DFT results

r²SCAN predicts that monoclinic Ni₅Si₄ (No. 11) has an E_f of -0.42 eV per atom.

r²SCAN predicts that rhombohedral Bi₁₃O₂₀ (No. 146) has an E_f of -1.25 eV per atom.

r²SCAN+rVV10 predicts that tetragonal CdZn₂Sn₃N₆ (No. 82) has an E_f of -0.06 eV per atom.

r²SCAN predicts that Y3Al3Ti2O12 (Ia-3d) has an E_f of -3.51 eV per atom.

r²SCAN predicts that orthorhombic Ag₂GaTe₃ (No. 44) has an E_f of -0.21 eV per atom.

r²SCAN gives orthorhombic BaGaThTiN₃ (No. 63) an E_f of -1.43 eV per atom.

r²SCAN gives monoclinic BaGeO₃ (barium metagermanate) (No. 14) an E_f of -2.48 eV per atom.

r²SCAN+rVV10 predicts that rhombohedral NaSrSc₂Zn₆ (No. 160) has an E_f of -0.27 eV per atom.